First-principles data

crystal & system & method & remark & isotropic ²⁹Si hyperfine coupling a [MHz] & axial ²⁹Si hyperfine coupling b (A∥ = a + 2b) [MHz] \\
\hline
silicon & Zn–C complex (Zn_Si–C_Si), charge 0, spin 1, about C3v symmetry, nucleus: Si with 4 Si at 2.36 Å, 5.95 Å from the atom with the most spin, mean of 6 alike & PBEsol on HSE06 geometries & the isotropic part lacks core polarization & -2.12 & -1.13 \\